{"compound": "NaFeVTe3", "space_group": "P2_1/m", "method": "DFT (r2SCAN)", "minimum Fe–Te interatomic distance [Å]": 2.60, "minimum V–Te interatomic distance [Å]": 2.76, "minimum Na–Te interatomic distance [Å]": 3.19}
{"compound": "Rb2KAsF6", "space_group": "Fm-3m", "method": "DFT (r2SCAN)", "minimum As–F interatomic distance [Å]": 2.05, "minimum K–F interatomic distance [Å]": 2.49, "minimum Rb–F interatomic distance [Å]": 3.22}
{"compound": "Yb", "space_group": "Im-3m", "method": "DFT (r2SCAN)", "closest Yb–Yb contact distance [Å]": 3.53}
{"compound": "HfZr2Au6", "space_group": "C2/m", "method": "DFT (r2SCAN)", "closest Au–Au contact distance [Å]": 2.87, "minimum Hf–Au interatomic distance [Å]": 2.88, "minimum Zr–Au interatomic distance [Å]": 2.88}
{"compound": "Hf5TiZn4", "space_group": "P4/mmm", "method": "DFT (r2SCAN)", "minimum Hf–Zn interatomic distance [Å]": 2.84, "minimum Hf–Ti interatomic distance [Å]": 2.94}
{"compound": "LiPb2SbTe4", "space_group": "P2/m", "method": "r2SCAN+rVV10", "minimum Li–Te interatomic distance [Å]": 3.00, "minimum Sb–Te interatomic distance [Å]": 3.06, "minimum Pb–Te interatomic distance [Å]": 3.19}
{"compound": "Ba2CaPd4Ge3", "space_group": "P-4m2", "method": "DFT (r2SCAN)", "minimum Pd–Ge interatomic distance [Å]": 2.56, "minimum Ca–Pd interatomic distance [Å]": 2.81, "minimum Ba–Pd interatomic distance [Å]": 3.40}
{"compound": "Sr3NiInO6", "space_group": "P2_1/c", "method": "r2SCAN+U", "minimum Ni–O interatomic distance [Å]": 1.91, "minimum In–O interatomic distance [Å]": 2.15, "minimum Sr–O interatomic distance [Å]": 2.45}
{"compound": "SrAuScSe3", "space_group": "Pnma", "method": "DFT (r2SCAN)", "minimum Au–Se interatomic distance [Å]": 2.60, "minimum Sc–Se interatomic distance [Å]": 2.72, "minimum Sr–Se interatomic distance [Å]": 3.10}
{"compound": "FrPaTe3", "space_group": "Pm-3m", "method": "r2SCAN+rVV10", "minimum Pa–Te interatomic distance [Å]": 2.96, "minimum Fr–Te interatomic distance [Å]": 4.19}
{"compound": "ScPuO5", "space_group": "C2/c", "method": "r2SCAN+U", "minimum Pu–O interatomic distance [Å]": 1.86, "minimum Sc–O interatomic distance [Å]": 2.05}
{"compound": "Sc5PtAu2", "space_group": "Pbam", "method": "DFT (r2SCAN)", "minimum Sc–Pt interatomic distance [Å]": 2.58, "minimum Sc–Au interatomic distance [Å]": 2.70}